Within r²SCAN+rVV10//rev-vdW-DF2, the reaction Mo((CH3)3CN)2Cl2* → Mo(CH3C(CH2)(CH3)N)((CH3)3CN)Cl2* + H* on Mo(110) precovered with 2.3 (CH3)3CN per nm² (slab cell with a surface area of 1.75 nm²) (remark: the same calculation in rev-vdW-DF2 missed its lab check on clean surfaces' barriers) is found to have an energy of the transition state relative to the gas-phase reactant of -3.35 eV and an energy of the transition state less that on the clean surface, both relative to the gas of 2.04 eV.
an antiparallel bilayer of CdBr2 in AbC CbA stacking (sites lettered from the bottom, anions in capitals) was studied in optB86b-vdW (remark: not checked against measurements; sensitive to the choice of valence shells), where its energy relative to AbC AcB stacking equals 66.84 meV per unit cell and its interlayer spacing between the facing atomic planes equals 3.804 Å.